Y2NiAg (Amm2) was studied in HSE06, where its density of states N(E) averaged over approximately EF ± 0.2 eV equals 0.519 states/eV per atom and its ⟨vF⟩ equals 5.006 10⁵ m/s.

Ca5VO6 (C2/m) (+1% uniaxial strain along [010]) was studied in r2SCANh (remark: not the ground state), where its net magnetization equals 0.2 μB/atom.

Within EAM (force field), PtAg3 (Pm-3m) (+1% biaxial strain in the (111) plane) (remark: without LO-TO splitting) is found to have a highest-frequency Γ mode without LO–TO splitting of 190 cm^-1.

Ca2MgS3 (Cc) was studied in vdW-DF-cx, where its volume equals 28 Å³/atom.

cobalt monosilicide (Pnma) (+1% uniaxial strain along [010], other dimensions held) was studied in GFN1-xTB (tight binding) (remark: doubtful: it relaxed to a cell whose proportions differ from the given one's by over 8%), where its lowest optical phonon frequency at Γ (imaginary shown as negative) equals 116.5 cm^-1.

TiCoAl2 (P4/mmm) was studied in mBEEF, where its volume equals 14 Å³/atom.

ZrHf2S3Se3 (P3m1) was studied in r2SCAN+D3(BJ), where its volume equals 24 Å³/atom.

Ga5PAsSb3 (R3m) (+1% uniaxial strain along [11-20]) was studied in PBEsol, where its lowest optical phonon frequency at Γ (imaginary shown as negative) equals 34.48 cm^-1.